{"compound": "indium zinc oxide (amorphous, 2 In per 1 Zn)", "system": "Zn atom (bonded to 4 O; to 5 O without the defect; 2.73 Å from the defect) at an O vacancy (charge +2; the missing O was bonded to 3 In and 1 Zn; nearest metals In at 2.3 Å, In at 2.3 Å, In at 2.6 Å, Zn at 2.7 Å and In at 3.3 Å)", "method": "DFT-r2SCAN", "remark": "such values missed their lab check; a learned potential made the glass; includes a lasting rearrangement of the glass", "⁶⁷Zn quadrupolar coupling constant C_Q [MHz]": 30.5, "η (EFG)": 0.23}
{"compound": "low-cristobalite SiO2(101) carrying 4.9 single (Q³) SiOH groups per 100 Å²", "system": "reaction B-O-H* + ZrCl4 → B-O-ZrCl3* + HCl (next cycle's ligand exchange; following O-H* + BCl3 → O-BCl2* + HCl and then O-BCl2* + H2O → O-BCl(OH)* + HCl and then O-BCl(OH)* + H2O → O-B(OH)2* + HCl; the grafted B is bonded to one O of the surface), simulation cell of area 1.63 nm²", "method": "r2SCAN+rVV10", "equilibrium length of the product's newly created Zr-O bond [Å]": 1.95}
{"compound": "non-crystalline In–Ga–Zn oxide with [In]:[Ga]:[Zn] = 1:3:6", "system": "O atom (bonded to 2 Ga and 1 Zn; 3.05 Å from the defect) at an O vacancy (charge 0; the missing O was bonded to 1 Ga and 3 Zn; nearest metals Ga at 1.4 Å, Zn at 1.7 Å, Zn at 1.8 Å, Zn at 2.5 Å and Zn at 3.5 Å)", "method": "DFT-r2SCAN", "remark": "not checked against measurements; a learned potential made the glass; with the core hole its sign may differ", "initial-state ΔBE(O 1s) vs. the O mean in the defect-free film [eV]": -0.40, "change in the atom's initial-state O 1s binding energy on introducing the defect [eV]": -0.25}
{"compound": "Au_4 on β-Si3N4(10-10) (4.5 NH2 nm⁻² and 4.5 NH nm⁻²)", "system": "adsorption only, no surface reaction", "method": "HSE06+D3(BJ)//r2SCAN+rVV10", "remark": "the same calculation in r2SCAN+rVV10 missed its lab check; may include a change of the surface itself", "energy of the heaped or upright form relative to the flat-lying form [eV]": 0.43}
{"compound": "wurtzite GaN", "system": "Cd_Ga-F_N, charge 0, spin 1/2, about C1 symmetry, nucleus: Ga with 3 N at 1.94 to 1.96 Å, with the most spin", "method": "r2SCAN on HSE06 geometries", "remark": "this charge is never the stable one; the isotropic part lacks core polarization; in a test radical the isotropic part was over 25% off the all-electron value", "isotropic hyperfine parameter a(⁶⁹Ga) [MHz]": 1668, "anisotropic part (A∥ − a_iso)/2 of the ⁶⁹Ga hyperfine interaction [MHz]": 73.8}
{"compound": "orthorhombic Si₂CN₄", "space_group": "Aea2", "system": "erbium atom occupying a carbon lattice site", "method": "DD-RSH-CAM", "remark": "this method missed its lab check; 4f levels left out", "transition level (3+/+) above Ev [eV]": 2.24, "transition level (3+/+) below Ec [eV]": 5.22, "donor level (+/0) above Ev [eV]": 3.03, "donor level (+/0) below Ec [eV]": 4.43}
{"compound": "HfSiO4", "space_group": "I41/amd", "system": "B on Si's site next to P on Si's site, in its lowest form at each charge", "method": "HSEsol", "remark": "the pair may not be bound; not checked against measurements", "relaxation volume of the defect with charge -2, electron chemical potential at the VBM [Å3]": -1.4, "ΔV_rel (q = -2, EF = EC) [Å3]": -8.6, "slope of defect formation energy vs. (001) biaxial tensile strain, charge state -2, Fermi level at VBM [meV/%]": 64, "lowest slope of formation energy vs. tensile strain among defect orientations, uniaxial stress along [100], charge -2, Fermi level at the valence band maximum [meV/%]": 25, "maximum strain derivative of the defect formation energy over orientations, uniaxial tension along [100], charge state -2, Fermi level at the VBM [meV/%]": 35}
{"compound": "fluorine-terminated m-ZrO2(-111) with a F surface density of 18.0 nm⁻²", "system": "ligand transfer F* + AlCl(CH3)2 → Cl* + AlF(CH3)2, which hands Cl to a top Zr atom (originally bonded to 5 F and 3 O; already with 2 Cl in place of as many F), cell area 1.33 nm²", "method": "r2SCAN+rVV10", "remark": "the starting surface has a lower form; the surface is metastable, as it has a lower form", "interatomic Cl-Zr distance in the activated complex (bond made by the reaction) [Å]": 3.31, "interatomic Al-F distance in the activated complex (bond made by the reaction) [Å]": 1.98, "Al-Cl separation at the saddle point (bond broken in the reaction) [Å]": 2.89, "r‡(F-Zr), shorter of two cleaved bonds [Å]": 2.23, "F-Zr distance at the transition state, a bond that the reaction breaks, longer of two [Å]": 2.37, "minimum possible magnitude of the TS imaginary frequency [cm^-1]": 74}
{"compound": "GeAsSe", "space_group": "Pnna", "system": "interstitial K", "method": "r2SCAN+rVV10", "remark": "a lower state may be missing", "number of unpaired electrons in the +1 charge state": 0.0, "number of unpaired electrons in the 0 charge state": 1}
{"compound": "aqueous half-reaction [TiOF2(OH)2]²⁻ + H2O + H⁺ + e⁻ ⇌ [TiF2(OH)3(H2O)]²⁻", "method": "ωB97M-V/C-PCM//B3LYP-D4 with no outer waters", "remark": "the same calculation in ωB97M-V/SMD missed its lab check", "E° vs SHE [V]": -0.81}
{"compound": "Si0.5Ge0.5(100)-(2×1), with one H on each dimer atom", "system": "one impact of a neutral 25 eV Ar atom, incident along the normal, aimed at a point 0.1 Å from the highest Si atom, on a line that passes 0.50 Å from H 1.4 Å above the top and 0.10 Å from Si at the top, slab at 0 K, at the moment of the greatest force on the projectile", "method": "r2SCAN molecular dynamics", "remark": "one trajectory, not a mean", "total force on the impinging particle [eV/Å]": 29.1, "instantaneous distance of the projectile from the nearest silicon atom [Å]": 1.59, "height of the topmost host atom minus that of the projectile [Å]": -1.21, "projectile kinetic energy [eV]": 7.73}
{"compound": "gallium zinc oxide (amorphous, 1 Ga per 1 Zn)", "system": "O atom (neighbours Ga at 1.89 Å (which has 4 O), Ga at 1.97 Å (4 O), Zn at 1.97 Å (4 O), Zn at 2.29 Å (4 O); 2.53 Å from the defect) at an O vacancy holding one H (charge +1; as H on metal; the missing O was bonded to 1 Ga and 3 Zn; nearest metals Zn at 1.7 Å, Zn at 2.0 Å, Ga at 2.1 Å, Zn at 2.9 Å and Ga at 3.4 Å)", "method": "HSE06 ΔSCF on r2SCAN geometries", "remark": "not checked against measurements; a learned potential made the glass; without the cell's charged background, about 0.2 eV higher per unit of positive charge", "O 1s binding energy relative to the average for oxygen in the defect-free film [eV]": -0.08}
{"compound": "loss of one H atom from adsorbed H2O to the Ru(10-15) surface, leaving OH* and H*, at a C2H5 precoverage of 5.9 per nm²", "system": "A = 1.35 nm²", "method": "harmonic transition-state theory on r2SCAN+rVV10//rev-vdW-DF2", "remark": "the same calculation in rev-vdW-DF2 missed its lab check on clean surfaces' barriers; the layer rearranges into a lower form than its reference; the layer has a lower arrangement that the search missed; the search may have missed a lower arrangement of the layer", "log10 of the reverse rate coefficient in s⁻¹ per surface site at 300 °C, for unit coverages of the reacting species": 2.7}
{"compound": "MoO2I2* + H* → MoO2I* + HI* on Mo(111)", "method": "r2SCAN+rVV10//rev-vdW-DF2", "remark": "the same calculation in rev-vdW-DF2 missed its lab check; a bond is so stretched that an adsorbate may be little more than its pieces; no saddle, and the path may rise further; the top lies below the separated reactants or products", "activation energy along the proposed path, from separately adsorbed reactants [eV]": 2.32}
{"compound": "gaseous InMe(OMe)", "system": "name: methoxo(methyl)indium", "method": "binary-encounter-Bethe (BEB) theory on G0W0 levels//ωB97X-D3(BJ)", "remark": "not checked against measurements", "total electron-impact ionization cross section Q_ion(50 eV) [Å²]": 12.3, "total electron-impact ionization cross section Q_ion(70 eV) [Å²]": 13.1, "total electron-impact ionization cross section Q_ion(100 eV) [Å²]": 12.8, "total electron-impact ionization cross section Q_ion(200 eV) [Å²]": 10.5, "total electron-impact ionization cross section Q_ion(500 eV) [Å²]": 6.37, "total electron-impact ionization cross section Q_ion(1000 eV) [Å²]": 3.93}
{"compound": "the aqueous cleavage of the Si-O bond of Si(OSiH3)(OH)2-OH (a cluster model of SiO2) by water (helped by H3PO4)", "system": "3 further explicit waters, etchant at 1 mol/L, associative path", "method": "r2SCAN-D4/SMD//B3LYP-D4", "remark": "this method missed its lab check; in ωB97M-V/SMD it lies below a neighboring minimum, so is no barrier from that side", "free energy of TS1 (Si–O formation with H transfer) relative to the isolated reactants at 25 °C [kJ/mol]": 59.2, "relative Gibbs energy of TS2 at 25 °C (Si-O cleavage and 2 H transfers, separated reactants set to zero) [kJ/mol]": 66.5}